Simulation summary

Crystal; Symmetry; Case; Theory; Calculated smallest direct gap [eV]
Ca₂AsH; P4/nmm; on the lattice of Ca2SbH; PBE0; 3.039
HgLiRbTe₂; I-4m2; -; MS0; 0.894